Relaxed structures from a DFT study of Si on Sb's site at the Ga core of the 30° Shockley partial in GaSb (F-43m)

They can include metastable forms and reference structures, such as a clean host or a free molecule. Learned potentials proposed many of the starting structures, and made any amorphous part.

The defect in the dipole's cell (Ga288Sb287Si, charge +1), relaxed in r2SCAN:
576
Lattice="23.1983 -21.2788 1.0439 21.9976 21.2788 -0.9209 0 0 17.3492" pbc="T T T"
Sb 13.515 10.182 -0.389
Ga 31.094 11.038 -0.296
Ga 16.041 11.054 -0.252
Sb 18.607 6.639 -0.199
Sb 26.151 6.625 -0.16
Ga 21.119 7.51 -0.166
Ga 28.658 7.496 -0.203
Sb 28.601 10.149 -0.229
Sb 21.088 10.168 -0.182
Ga 23.597 11.043 -0.178
Sb 16.069 13.721 -0.222
Ga 18.592 14.596 -0.153
Ga 26.097 14.583 -0.173
Sb 23.716 3.087 -0.076
Ga 18.673 3.984 -0.125
Ga 26.214 3.971 -0.1
Sb 23.595 13.703 -0.142
Sb 26.122 17.242 -0.093
Sb 18.658 17.257 -0.06
Ga 21.18 18.154 -0.037
Ga 16.461 0.449 0.06
Ga 23.834 0.433 0.055
Sb 14.018 -0.484 0.151
Ga 14.037 -3.149 0.305
Ga 29.069 -3.092 0.267
Sb 31.692 -7.501 0.435
Sb 34.225 -3.875 0.435
Ga 11.612 -6.835 0.503
Ga 34.21 -6.561 0.536
Sb 11.628 -4.22 0.506
Sb 9.085 -7.602 0.64
Ga 6.611 -3.134 0.765
Ga 36.768 -3.027 0.928
Sb 6.652 -0.454 0.929
Ga 4.216 0.482 1.042
Sb 44.597 -0.457 1.179
Ga 42.119 0.448 1.249
Sb 4.566 3.123 1.301
Sb 36.926 -0.381 1.413
Ga 7.122 3.991 1.371
Sb 7.179 6.653 1.478
Ga 37.302 4.071 1.618
Sb 37.316 6.705 1.708
Ga 9.716 7.502 1.691
Sb 12.36 3.045 1.831
Sb 32.352 10.15 1.837
Ga 12.255 11.099 1.753
Sb 34.816 3.256 1.866
Ga 14.866 3.976 1.949
Sb 14.811 6.637 1.862
Sb 17.311 10.178 1.931
Ga 27.352 11.028 1.95
Sb 10.367 -0.676 2.002
Ga 29.965 3.99 2.022
Sb 22.379 6.626 2.013
Sb 29.94 6.642 1.95
Ga 17.329 7.517 1.954
Ga 24.885 7.5 2.004
Ga 32.472 7.494 1.982
Sb 24.848 10.156 1.988
Ga 19.827 11.052 1.983
Sb 19.841 13.714 2.021
Sb 27.336 13.683 1.977
Ga 22.352 14.594 2.036
Sb 32.525 -0.428 2.135
Sb 19.944 3.093 2.068
Sb 27.477 3.092 2.071
Ga 22.448 3.971 2.079
Sb 22.403 17.254 2.127
Ga 24.91 18.15 2.103
Sb 25.137 -0.45 2.214
Ga 20.098 0.442 2.244
Ga 27.632 0.439 2.173
Ga 22.761 -17.264 2.343
Sb 17.61 -0.45 2.29
Ga 12.735 0.437 2.263
Sb 20.259 -18.165 2.381
Sb 22.831 -14.609 2.433
Ga 25.342 -13.723 2.441
Ga 22.831 -6.641 2.443
Sb 22.772 -3.985 2.372
Ga 17.754 -3.106 2.398
Ga 25.277 -3.104 2.377
Ga 17.814 -13.715 2.505
Sb 17.848 -11.064 2.527
Sb 25.369 -11.064 2.475
Ga 20.345 -10.18 2.477
Ga 27.884 -10.183 2.521
Sb 20.329 -7.524 2.459
Sb 27.879 -7.524 2.495
Ga 15.312 -6.669 2.539
Sb 15.273 -4.011 2.483
Sb 30.356 -3.975 2.479
Ga 32.864 -3.044 2.532
Ga 30.395 -6.635 2.577
Ga 10.338 -3.266 2.612
Sb 32.941 -11.096 2.685
Ga 12.844 -10.235 2.677
Sb 12.835 -7.59 2.694
Sb 35.476 -7.499 2.739
Ga 34.803 0.736 2.668
Ga 7.832 -6.722 2.821
Sb 7.843 -4.077 2.88
Ga 38.007 -6.649 2.978
Ga 8.112 0.453 2.99
Sb 38.062 -3.985 3.071
Ga 40.609 -3.124 3.159
Sb 3.051 -0.459 3.215
Ga 0.578 0.457 3.283
Sb 40.882 -0.468 3.401
Ga 38.413 0.405 3.513
Sb 8.431 3.07 3.526
Sb 38.528 3.094 3.734
Ga 10.998 3.885 3.922
Sb 10.994 6.576 3.893
Ga 35.897 7.484 3.862
Sb 13.516 10.182 3.949
Ga 33.632 4.37 3.99
Si 33.595 6.753 3.969
Ga 13.514 7.502 4.004
Ga 31.117 11.042 4.018
Sb 18.6 6.632 4.14
Ga 28.656 7.498 4.112
Sb 28.614 10.157 4.102
Ga 16.038 11.062 4.087
Sb 16.058 13.731 4.119
Sb 16.151 3.091 4.162
Sb 31.26 3.123 4.161
Ga 18.667 3.974 4.217
Ga 26.213 3.97 4.232
Sb 26.152 6.626 4.169
Ga 21.113 7.508 4.173
Sb 21.088 10.167 4.154
Ga 23.598 11.045 4.158
Sb 23.606 13.707 4.193
Ga 18.582 14.598 4.191
Ga 26.112 14.59 4.162
Sb 26.159 17.252 4.24
Ga 31.294 0.443 4.314
Sb 23.718 3.088 4.258
Sb 18.639 17.259 4.29
Ga 21.158 18.152 4.308
Sb 21.394 -0.45 4.398
Sb 28.824 -0.442 4.394
Ga 16.293 0.445 4.429
Ga 23.883 0.436 4.375
Sb 23.997 -18.159 4.508
Ga 26.519 -17.258 4.521
Ga 21.509 -3.106 4.531
Sb 13.792 -0.478 4.544
Ga 19.01 -17.27 4.564
Sb 19.076 -14.612 4.647
Sb 26.594 -14.602 4.614
Ga 21.576 -13.724 4.608
Sb 21.599 -11.065 4.642
Ga 24.105 -10.181 4.639
Sb 24.092 -7.523 4.621
Ga 19.068 -6.655 4.629
Ga 26.603 -6.644 4.648
Sb 19.016 -3.997 4.563
Sb 26.55 -3.987 4.569
Ga 14.01 -3.129 4.645
Ga 29.059 -3.088 4.61
Ga 29.119 -13.722 4.68
Sb 29.157 -11.057 4.704
Ga 16.578 -10.208 4.703
Sb 16.576 -7.551 4.691
Sb 14.104 -11.143 4.798
Ga 31.683 -10.176 4.826
Sb 31.698 -7.499 4.77
Ga 11.549 -6.658 4.846
Sb 34.246 -3.876 4.768
Ga 34.219 -6.562 4.869
Sb 11.523 -3.985 4.858
Sb 9.076 -7.586 4.972
Ga 6.672 -3.147 5.096
Ga 36.812 -3.07 5.244
Sb 6.918 -0.479 5.207
Ga 34.89 0.729 5.177
Ga 4.419 0.454 5.333
Sb 44.509 -0.457 5.549
Ga 42.028 0.451 5.635
Sb 4.594 3.112 5.628
Sb 37.171 -0.451 5.696
Ga 7.137 3.983 5.689
Sb 7.19 6.648 5.803
Ga 37.328 4.071 5.917
Sb 34.85 3.234 6.042
Sb 37.328 6.706 5.962
Ga 9.723 7.502 6.022
Ga 32.475 7.493 5.979
Ga 12.255 11.101 6.09
Sb 12.32 3.026 6.188
Sb 14.798 6.62 6.205
Sb 32.353 10.148 6.165
Ga 14.846 3.953 6.295
Ga 29.953 3.998 6.291
Sb 22.381 6.627 6.348
Sb 29.947 6.65 6.259
Ga 17.32 7.507 6.292
Ga 24.886 7.499 6.334
Sb 17.307 10.171 6.265
Sb 24.848 10.155 6.322
Ga 19.825 11.046 6.319
Ga 27.351 11.023 6.277
Sb 27.33 13.677 6.319
Sb 32.752 -0.371 6.417
Sb 19.95 3.094 6.403
Sb 27.469 3.092 6.407
Ga 22.452 3.971 6.415
Sb 19.844 13.707 6.353
Ga 22.356 14.593 6.368
Ga 24.92 18.156 6.425
Ga 20.125 0.442 6.54
Sb 22.413 17.253 6.453
Sb 17.644 -0.455 6.56
Sb 25.102 -0.453 6.579
Ga 27.583 0.439 6.551
Sb 20.243 -18.163 6.723
Ga 22.75 -17.262 6.685
Sb 22.768 -3.987 6.715
Ga 17.756 -3.11 6.72
Ga 25.271 -3.106 6.717
Sb 22.824 -14.606 6.771
Ga 17.823 -13.71 6.818
Ga 25.335 -13.715 6.781
Sb 25.37 -11.056 6.812
Ga 20.347 -10.179 6.815
Sb 20.326 -7.524 6.802
Sb 27.889 -7.513 6.831
Ga 22.828 -6.643 6.784
Sb 15.276 -4.016 6.801
Sb 30.38 -3.953 6.809
Ga 12.569 0.421 6.764
Sb 17.85 -11.06 6.862
Ga 12.842 -10.237 6.947
Ga 27.888 -10.175 6.86
Ga 15.318 -6.673 6.86
Ga 30.409 -6.619 6.91
Ga 32.894 -3.006 6.852
Sb 32.943 -11.097 7.021
Sb 12.839 -7.594 6.955
Sb 35.471 -7.498 7.08
Ga 10.308 -3.262 7.136
Ga 7.825 -6.732 7.163
Ga 38 -6.647 7.329
Sb 7.819 -4.09 7.255
Sb 38.043 -3.981 7.436
Ga 40.585 -3.113 7.51
Sb 3.107 -0.452 7.475
Ga 7.94 0.479 7.495
Ga 0.631 0.459 7.56
Sb 10.29 -0.669 7.751
Sb 40.764 -0.449 7.797
Ga 38.273 0.485 7.948
Sb 8.392 3.092 7.883
Sb 38.502 3.143 8.082
Sb 10.983 6.583 8.235
Sb 33.61 6.674 8.25
Ga 36.103 7.545 8.172
Ga 10.976 3.897 8.272
Ga 33.657 4.022 8.287
Ga 13.508 7.503 8.343
Sb 13.515 10.182 8.286
Ga 31.096 11.035 8.332
Ga 28.66 7.495 8.426
Sb 28.603 10.148 8.437
Ga 16.041 11.054 8.423
Sb 16.17 3.088 8.498
Sb 31.186 3.127 8.477
Sb 18.606 6.639 8.476
Sb 26.153 6.625 8.501
Ga 21.118 7.511 8.509
Sb 21.088 10.169 8.492
Ga 23.597 11.043 8.494
Sb 16.068 13.721 8.451
Sb 23.595 13.703 8.532
Ga 18.592 14.596 8.522
Ga 26.097 14.583 8.499
Ga 31.411 0.486 8.556
Sb 23.715 3.087 8.598
Ga 18.673 3.984 8.55
Ga 26.212 3.972 8.567
Sb 26.122 17.242 8.582
Sb 18.659 17.257 8.614
Ga 21.18 18.154 8.638
Sb 21.342 -0.448 8.749
Sb 28.917 -0.443 8.691
Ga 16.461 0.449 8.735
Ga 23.834 0.433 8.728
Sb 24.008 -18.159 8.835
Ga 26.529 -17.261 8.845
Sb 14.018 -0.484 8.825
Ga 19.007 -17.267 8.909
Sb 26.599 -14.604 8.942
Ga 21.568 -13.724 8.945
Sb 19.004 -3.988 8.902
Sb 26.557 -3.983 8.903
Ga 21.498 -3.103 8.87
Ga 29.07 -3.092 8.94
Sb 19.064 -14.609 8.979
Ga 29.126 -13.732 9.01
Sb 21.601 -11.066 8.979
Sb 29.158 -11.065 9.038
Ga 16.586 -10.193 9.039
Ga 24.107 -10.18 8.978
Sb 16.566 -7.538 9.031
Sb 24.097 -7.522 8.957
Ga 19.06 -6.646 8.968
Ga 26.609 -6.641 8.983
Ga 14.037 -3.149 8.978
Sb 14.092 -11.078 9.124
Sb 31.692 -7.501 9.109
Sb 34.227 -3.877 9.108
Ga 31.681 -10.179 9.162
Ga 11.612 -6.835 9.171
Ga 34.21 -6.563 9.21
Sb 11.627 -4.22 9.18
Sb 9.085 -7.605 9.301
Ga 6.611 -3.134 9.44
Ga 36.771 -3.037 9.601
Sb 6.651 -0.454 9.604
Ga 4.215 0.482 9.717
Sb 44.597 -0.457 9.853
Ga 42.119 0.448 9.922
Sb 4.565 3.123 9.976
Ga 7.121 3.991 10.045
Sb 36.934 -0.394 10.087
Sb 7.178 6.653 10.153
Ga 37.315 4.054 10.294
Sb 37.35 6.692 10.334
Ga 9.715 7.502 10.366
Ga 32.377 7.553 10.445
Ga 12.255 11.098 10.427
Sb 12.36 3.045 10.505
Sb 34.831 3.216 10.497
Sb 14.811 6.637 10.537
Sb 32.345 10.193 10.493
Ga 14.866 3.976 10.624
Sb 29.898 6.633 10.605
Ga 17.33 7.517 10.63
Sb 17.311 10.178 10.606
Ga 27.351 11.029 10.614
Sb 27.336 13.683 10.649
Sb 10.367 -0.677 10.678
Sb 19.945 3.094 10.743
Sb 27.472 3.09 10.741
Ga 29.962 3.978 10.675
Sb 22.383 6.627 10.685
Ga 24.891 7.5 10.671
Sb 24.848 10.156 10.66
Ga 19.828 11.052 10.657
Sb 19.841 13.713 10.696
Ga 22.352 14.594 10.711
Sb 32.521 -0.437 10.806
Ga 27.629 0.436 10.845
Ga 22.449 3.972 10.753
Sb 22.403 17.254 10.802
Ga 24.91 18.15 10.777
Sb 25.135 -0.451 10.888
Ga 12.735 0.437 10.938
Ga 20.098 0.443 10.918
Ga 22.761 -17.264 11.016
Sb 22.772 -3.985 11.046
Sb 17.61 -0.449 10.964
Sb 20.259 -18.165 11.052
Sb 22.827 -14.609 11.104
Ga 25.339 -13.723 11.114
Sb 25.368 -11.065 11.149
Ga 20.349 -10.179 11.149
Sb 20.33 -7.523 11.133
Ga 22.831 -6.641 11.117
Ga 17.754 -3.105 11.071
Ga 25.276 -3.105 11.051
Ga 17.843 -13.712 11.168
Sb 17.852 -11.061 11.197
Ga 27.884 -10.185 11.195
Sb 27.878 -7.525 11.169
Ga 15.314 -6.667 11.21
Sb 15.273 -4.01 11.157
Sb 30.354 -3.979 11.153
Ga 32.864 -3.052 11.205
Ga 12.855 -10.233 11.328
Ga 30.394 -6.638 11.251
Ga 10.339 -3.268 11.286
Ga 34.809 0.708 11.343
Sb 32.94 -11.096 11.36
Sb 12.836 -7.588 11.365
Sb 35.476 -7.501 11.414
Ga 7.835 -6.729 11.487
Sb 7.844 -4.081 11.552
Ga 38.008 -6.654 11.653
Sb 38.064 -3.991 11.745
Ga 8.111 0.453 11.665
Ga 40.611 -3.127 11.833
Sb 3.051 -0.459 11.889
Ga 0.578 0.457 11.958
Sb 40.888 -0.472 12.075
Ga 38.417 0.394 12.188
Sb 8.431 3.069 12.201
Sb 38.538 3.083 12.409
Ga 36.113 7.551 12.525
Ga 10.998 3.885 12.597
Sb 10.993 6.576 12.568
Sb 13.516 10.181 12.625
Ga 33.637 4.169 12.661
Sb 33.59 6.775 12.651
Ga 13.514 7.501 12.679
Ga 31.104 11.044 12.691
Sb 16.152 3.091 12.837
Sb 31.215 3.091 12.834
Sb 18.603 6.633 12.815
Sb 26.15 6.625 12.843
Ga 21.118 7.508 12.847
Ga 28.649 7.511 12.784
Sb 21.09 10.167 12.828
Sb 28.604 10.163 12.777
Ga 23.599 11.045 12.833
Ga 16.038 11.061 12.762
Sb 16.058 13.73 12.795
Ga 26.114 14.589 12.836
Sb 23.719 3.089 12.933
Ga 18.667 3.975 12.891
Ga 26.215 3.969 12.907
Sb 23.607 13.706 12.867
Ga 18.582 14.597 12.867
Sb 26.16 17.251 12.915
Ga 23.883 0.437 13.05
Ga 31.284 0.411 12.987
Sb 18.639 17.258 12.966
Ga 21.158 18.152 12.983
Sb 28.811 -0.454 13.068
Sb 21.395 -0.448 13.073
Ga 16.294 0.445 13.104
Sb 23.996 -18.158 13.182
Ga 19.018 -17.272 13.239
Ga 26.518 -17.259 13.195
Sb 19.019 -3.992 13.238
Sb 26.546 -3.992 13.243
Ga 21.511 -3.103 13.206
Sb 13.792 -0.478 13.219
Sb 19.081 -14.614 13.322
Sb 26.591 -14.602 13.289
Ga 21.579 -13.724 13.283
Sb 21.599 -11.065 13.317
Ga 24.105 -10.182 13.314
Sb 24.09 -7.525 13.296
Ga 19.076 -6.647 13.303
Ga 26.601 -6.648 13.323
Ga 14.01 -3.129 13.32
Ga 29.054 -3.098 13.285
Ga 29.116 -13.722 13.354
Sb 29.156 -11.058 13.378
Ga 16.604 -10.188 13.378
Sb 16.583 -7.536 13.366
Sb 31.698 -7.5 13.445
Sb 34.246 -3.88 13.443
Sb 14.119 -11.092 13.471
Ga 31.682 -10.177 13.501
Ga 11.551 -6.66 13.519
Ga 34.218 -6.565 13.544
Sb 11.524 -3.987 13.533
Sb 9.076 -7.584 13.646
Ga 6.674 -3.152 13.77
Ga 36.814 -3.079 13.919
Sb 6.918 -0.482 13.881
Ga 34.896 0.703 13.856
Ga 4.419 0.453 14.007
Sb 44.51 -0.457 14.225
Ga 42.03 0.45 14.311
Sb 4.594 3.111 14.302
Sb 37.182 -0.463 14.373
Ga 7.136 3.983 14.364
Sb 7.189 6.647 14.477
Ga 37.343 4.059 14.589
Sb 37.36 6.694 14.678
Ga 9.722 7.502 14.697
Sb 34.874 3.198 14.759
Ga 12.255 11.1 14.765
Sb 12.321 3.026 14.862
Sb 14.799 6.62 14.879
Ga 32.373 7.562 14.877
Sb 17.308 10.17 14.94
Sb 32.344 10.201 14.86
Ga 14.847 3.953 14.969
Ga 29.953 3.983 14.988
Sb 22.386 6.627 15.024
Sb 29.892 6.638 14.953
Ga 17.321 7.507 14.966
Ga 24.893 7.499 15.015
Sb 24.847 10.155 14.999
Ga 19.826 11.045 14.993
Ga 27.35 11.025 14.961
Sb 19.845 13.707 15.028
Sb 27.33 13.677 14.996
Ga 22.357 14.592 15.042
Sb 32.747 -0.378 15.092
Sb 19.951 3.094 15.078
Sb 27.466 3.089 15.085
Ga 22.454 3.972 15.091
Sb 22.413 17.253 15.128
Ga 24.921 18.155 15.1
Sb 17.645 -0.454 15.235
Ga 20.126 0.443 15.215
Ga 27.58 0.436 15.228
Sb 25.1 -0.455 15.254
Sb 20.244 -18.164 15.4
Ga 22.751 -17.262 15.36
Sb 22.822 -14.606 15.449
Sb 22.768 -3.987 15.39
Ga 17.757 -3.109 15.396
Ga 25.271 -3.107 15.392
Ga 12.569 0.42 15.438
Ga 17.85 -13.709 15.505
Ga 25.334 -13.715 15.457
Sb 17.854 -11.058 15.541
Sb 25.369 -11.057 15.487
Ga 20.35 -10.178 15.491
Ga 27.887 -10.176 15.535
Sb 20.327 -7.523 15.478
Sb 27.888 -7.514 15.506
Ga 15.321 -6.671 15.537
Ga 22.828 -6.643 15.459
Sb 15.276 -4.015 15.477
Sb 30.378 -3.956 15.484
Ga 32.892 -3.013 15.528
Ga 12.855 -10.235 15.644
Sb 12.84 -7.591 15.633
Ga 30.407 -6.621 15.585
Sb 32.942 -11.097 15.696
Sb 35.471 -7.499 15.756
Ga 7.828 -6.738 15.844
Ga 10.309 -3.263 15.811
Sb 7.82 -4.095 15.93
Ga 37.999 -6.648 16.006
Sb 38.042 -3.982 16.115
Ga 40.585 -3.113 16.185
Sb 3.108 -0.452 16.15
Ga 0.631 0.458 16.236
Ga 7.94 0.478 16.169
Sb 10.291 -0.67 16.423
Sb 40.765 -0.45 16.473
Ga 38.275 0.486 16.627
Sb 8.393 3.091 16.557
Sb 38.504 3.144 16.766
Ga 10.976 3.897 16.946
Sb 10.983 6.583 16.909
Ga 36.104 7.545 16.874
Ga 33.66 4.023 16.988
Sb 33.614 6.676 17.029
Ga 13.508 7.503 17.017
Ga 31.411 0.486 17.235
Sb 16.17 3.088 17.172
Sb 31.189 3.127 17.169
Sb 21.343 -0.448 17.424
Sb 28.917 -0.442 17.367
Sb 24.009 -18.159 17.51
Ga 26.53 -17.261 17.52
Ga 21.499 -3.103 17.545
Ga 19.008 -17.266 17.586
Sb 26.599 -14.605 17.617
Ga 21.569 -13.724 17.627
Sb 24.098 -7.522 17.633
Ga 19.06 -6.646 17.644
Sb 19.004 -3.988 17.578
Sb 26.557 -3.983 17.578
Sb 19.065 -14.609 17.673
Ga 29.126 -13.732 17.684
Sb 21.601 -11.065 17.656
Sb 29.158 -11.065 17.713
Ga 16.586 -10.193 17.719
Ga 24.108 -10.18 17.654
Sb 16.566 -7.538 17.708
Ga 26.609 -6.641 17.658
Sb 14.092 -11.078 17.818
Ga 31.681 -10.179 17.837
